Calculated properties

a Si dangling bond (backed by two Si and one Ge) near the interface of SiO2 on Si0.75Ge0.25(110) strained to Si, 0.8 Å into the Si0.75Ge0.25 from interface 2, total charge +1, reaction: Si-H → bare Si + H in a nearby bond / HSE06 (remark: one path at one site in one model; an end point may not be fully relaxed; the products have a lower arrangement; this method missed its lab check) / final-state energy relative to the neutral passivated site and a hole at the Si₀.₇₅Ge₀.₂₅ valence-band maximum: 1.85 eV